According to r2SCAN+D3(BJ), Bi_Hf (site 1 of 2) in Hf4TaSe10 (P-3m1) (6.25% Bi) has a unit cell dimension a of 3.719 Å, a cell length c of 31.04 Å, an average nearest-neighbor distance at the 6-coordinate dopant site of 2.796 Å and a lattice volume change on a per-atom basis of 0.929 %. According to r²SCAN, ZrTiNi2Ge2 (R3m) has a heat of formation of -0.79 eV per atom.